Mn<sub>2</sub>Ta Laves phase by r2SCAN with spin–orbit coupling -> orbital moments (spins along c, Ta) 0.015 μB, orbital moments (spins along [120], Ta) 0.012 μB
Co<sub>9</sub>V<sub>2</sub>Ti (#123) by r2SCAN with spin–orbit coupling -> orbital moments (spins along a, Ti) -0.013 μB
HfMn2 (R-3m) by r2SCAN with spin–orbit coupling -> orbital moments (spins along c, Hf) -0.024 μB, orbital moments (spins along a, Hf) -0.047 μB
Pt<sub>3</sub>CoY<sub>2</sub>Si<sub>4</sub> (#115) by r2SCAN with spin–orbit coupling -> orbital moments (spins along c, Co) 0.037 μB, orbital moments (spins along a, Co) 0.048 μB
FeLi<sub>5</sub>Br<sub>8</sub> (#65) by r2SCAN with spin–orbit coupling -> orbital moments (spins along [0.35 1 0], Fe) 0.070 μB, orbital moments (spins along c, Fe) 0.062 μB
MnSe<sub>2</sub>O<sub>5</sub> (#60) by r2SCAN with spin–orbit coupling -> orbital moments (spins along a, Mn) 0.002 μB, orbital moments (spins along c, Mn) 0.002 μB
SnCrRh<sub>2</sub> (#139) by r2SCAN with spin–orbit coupling -> orbital moments (spins along c, Cr) 0.004 μB, orbital moments (spins along a, Cr) 0.016 μB
MnAl2 (I41/amd) by r2SCAN with spin–orbit coupling -> orbital moments (spins along c, Mn) 0.025 μB, orbital moments (spins along a, Mn) 0.023 μB
Pd<sub>4</sub>NiCr (#12) by r2SCAN with spin–orbit coupling -> orbital moments (spins along [0.25 1 −0.02], Cr) 0.016 μB, orbital moments (spins along [0.25 1 −0.02], Ni) 0.075 μB, orbital moments (spins along [−0.76 1 −0.36], Cr) 0.015 μB, orbital moments (spins along [−0.76 1 −0.36], Ni) 0.075 μB
FeMnBr<sub>6</sub> (#15) by r2SCAN with spin–orbit coupling -> orbital moments (spins along [1 0 −0.81], Mn) 0.035 μB, orbital moments (spins along [1 0 −0.81], Fe) 0.074 μB, orbital moments (spins along [1 0 0.37], Mn) 0.027 μB, orbital moments (spins along [1 0 0.37], Fe) 0.057 μB
Ir<sub>3</sub>Fe (#221) by r2SCAN with spin–orbit coupling -> orbital moments (spins along c, Fe) 0.107 μB, orbital moments (spins along a, Fe) 0.084 μB
Co<sub>5</sub>MnGe<sub>3</sub> (#193) by r2SCAN with spin–orbit coupling -> orbital moments (spins along c, Mn) 0.015 μB, orbital moments (spins along a, Mn) 0.015 μB
V6FeCo (P4/mmm) by r2SCAN with spin–orbit coupling -> orbital moments (spins along c, Fe) 0.031 μB, orbital moments (spins along c, Co) 0.020 μB, orbital moments (spins along a, Fe) 0.031 μB, orbital moments (spins along a, Co) 0.020 μB
CrPdAu2 (Fm-3m) by r2SCAN with spin–orbit coupling -> orbital moments (spins along c, Cr) -0.022 μB, orbital moments (spins along c, Pd) 0.011 μB, orbital moments (spins along a, Cr) -0.010 μB, orbital moments (spins along a, Pd) 0.015 μB
IrCoMnTa (#47) by r2SCAN with spin–orbit coupling -> orbital moments (spins along c, Ta) 0.052 μB, orbital moments (spins along c, Mn) 0.048 μB, orbital moments (spins along c, Ir) 0.030 μB, orbital moments (spins along a, Ta) 0.007 μB, orbital moments (spins along a, Mn) 0.037 μB
NbFe<sub>2</sub>Ge (#225) by r2SCAN with spin–orbit coupling -> orbital moments (spins along c, Fe) 0.040 μB, orbital moments (spins along a, Fe) 0.038 μB
PtPdNiMn (#47) by r2SCAN with spin–orbit coupling -> orbital moments (spins along a, Pd) 0.004 μB, orbital moments (spins along a, Pt) 0.081 μB
V7Fe6 (R-3m) by r2SCAN with spin–orbit coupling -> orbital moments (spins along c, Fe) 0.042 μB, orbital moments (spins along a, Fe) 0.036 μB
Be<sub>12</sub>Cr (#139) by r2SCAN with spin–orbit coupling -> orbital moments (spins along c, Cr) -0.012 μB, orbital moments (spins along a, Cr) -0.007 μB
InMnBrCl<sub>2</sub> (#11) by r2SCAN with spin–orbit coupling -> orbital moments (spins along [−0.18 1 −0.36], Mn) 0.010 μB, orbital moments (spins along [0.61 0.75 1], Mn) 0.009 μB
Pd<sub>4</sub>NiFe (#12) by r2SCAN with spin–orbit coupling -> orbital moments (spins along [1 0 0.64], Fe) 0.066 μB, orbital moments (spins along [1 0 0.64], Ni) 0.072 μB, orbital moments (spins along b, Fe) 0.052 μB
Pt<sub>8</sub>Ru (#139) by r2SCAN with spin–orbit coupling -> orbital moments (spins along c, Ru) 0.082 μB, orbital moments (spins along [110], Ru) 0.065 μB
Ni2PdPt2 (C2/m) by r2SCAN with spin–orbit coupling -> orbital moments (spins along [0.51 0 1], Ni) 0.018 μB, orbital moments (spins along [0.51 0 1], Pd) 0.015 μB, orbital moments (spins along [0.51 0 1], Pt) 0.109 μB, orbital moments (spins along b, Ni) 0.030 μB, orbital moments (spins along b, Pd) 0.002 μB
PdCoFe<sub>2</sub>N (#123) by r2SCAN with spin–orbit coupling -> orbital moments (spins along a, Pd) 0.048 μB
Sn<sub>3</sub>Fe<sub>2</sub>Mn (#65) by r2SCAN with spin–orbit coupling -> orbital moments (spins along a, Mn) 0.027 μB, orbital moments (spins along a, Fe) 0.068 μB, orbital moments (spins along b, Mn) 0.013 μB, orbital moments (spins along b, Fe) 0.071 μB
CoFe<sub>2</sub>Ti<sub>3</sub> (#123) by r2SCAN with spin–orbit coupling -> orbital moments (spins along c, Fe) 0.021 μB, orbital moments (spins along a, Fe) 0.022 μB
CrCsP<sub>2</sub>OS<sub>6</sub> (#5) by r2SCAN with spin–orbit coupling -> orbital moments (spins along b, Cr) -0.018 μB, orbital moments (spins along [1 0 0.84], Cr) -0.026 μB
GaRuMnV (#99) by r2SCAN with spin–orbit coupling -> orbital moments (spins along a, Ru) 0.022 μB, orbital moments (spins along a, Ga) -0.001 μB
MnPt6Ge (P4/mmm) by r2SCAN with spin–orbit coupling -> orbital moments (spins along a, Mn) 0.028 μB, orbital moments (spins along c, Mn) 0.029 μB
VBaF<sub>4</sub> (#63) by r2SCAN with spin–orbit coupling -> orbital moments (spins along [−0.41 1 0], V) -0.025 μB
CoFeSrSi<sub>2</sub> (#119) by r2SCAN with spin–orbit coupling -> orbital moments (spins along c, Fe) 0.031 μB, orbital moments (spins along c, Co) 0.040 μB, orbital moments (spins along a, Fe) 0.066 μB, orbital moments (spins along a, Co) 0.035 μB
ZnMnCr<sub>2</sub>N (#38) by r2SCAN with spin–orbit coupling -> orbital moments (spins along b, Cr) -0.014 μB, orbital moments (spins along b, Mn) 0.006 μB, orbital moments (spins along a, Cr) -0.015 μB, orbital moments (spins along a, Mn) 0.012 μB